compound	case	theory	remark	result
amorphous Al2O3 with 7.2 F per nm²	surface Al atom (bonded to F and 4 O, and to F of the adsorbate; 1.9 Å below the adsorbate-free surface's top heavy atom) beside intact adsorbed hexafluorobutadiene, coverage 0.90 per nm²	HSE06 ΔSCF on r2SCAN+rVV10 geometries	its lab check passed, but had no case like this; one small patch, and a learned potential made the glass; the surface is metastable, as it has a lower form; its calibration, in a metal, may not carry over	core-level Al 2p3/2 binding energy (from the vacuum level of the adsorbate-free surface, calibrated to one measured line) 82.07 eV
Al(111) (clean surface)	surface Al atom (bonded to 8 Al, and to Co of the adsorbate; 0.1 Å below the adsorbate-free surface's top heavy atom; one of 2 alike) beside the adsorbed product of the step Co(C5H5)(CO)* → Co(C5H5)* + CO* (earlier: CoCp(CO)2 dissociates at its bond to CO), surface coverage 0.91 nm⁻²	RPBE ΔSCF on r2SCAN+rVV10 geometries	its lab check passed, but had no case like this; the product may have lower forms	core-level Al 2p3/2 binding energy (from the Fermi level, calibrated to one measured line) 72.35 eV; core-level Al 2p3/2 binding-energy shift (relative to the substrate's own line) -0.30 eV
hydroxylated monoclinic HfO2 (001) facet with 7.6 μ-OH groups per nm²	Al atom (in AlCl2; bonded to 2 Cl, and to 3 O of the surface) of reacted AlCl3 (split into AlCl2 (on Hf and O) and Cl (on Hf)), surface coverage 0.95 nm⁻²	PBEsol ΔSCF on r2SCAN+rVV10 geometries	its lab check passed, but had no case like this; its calibration, in a metal, may not carry over; other products may be lower	core-level Al 2p3/2 binding energy (from the vacuum level of the adsorbate-free surface, calibrated to one measured line) 79.38 eV
NH2/H-terminated AlN(10-10) (one NH2 on each top-layer Al, one H on each top-layer N)	Al atom (bonded to 3 Cl, and to 2 N of the surface) of intact adsorbed AlCl3, surface coverage 1.08 nm⁻²	HSE06 ΔSCF on r2SCAN+rVV10 geometries	its lab check passed, but had no case like this; its calibration, in a metal, may not carry over	core-level Al 2p3/2 binding energy (from the vacuum level of the adsorbate-free surface, calibrated to one measured line) 78.38 eV